Calculations on zinc rhodium oxide (space group Fd-3m, no. 227) with evGW0 from r²SCAN yield an evGW0 direct band gap of 2.56 eV. In the lab, ZnRh2O4 (Fd-3m) shows a band gap of 2.1 eV (normal spinel, approximate; ligand-field gap).
With evGW0 from r²SCAN, we obtain for ZnSc2O4 spinel an evGW0 direct band gap of 5.98 eV.
With evGW0 from r²SCAN, we obtain for C4HN5 (space group P21/c, no. 14) an evGW0 direct band gap of 7.29 eV.
With evGW0 from r²SCAN, we obtain for C2H6Se2 (space group Fdd2) an evGW0 direct band gap of 4.74 eV.